In2Sb2Se3Te3 (Imm2, orthorhombic), -2% uniaxial strain along [001]
functional: r2SCAN
longest distance from Te to its first shell of neighbours: 3.287 Å
mean transverse strain: 0.650 %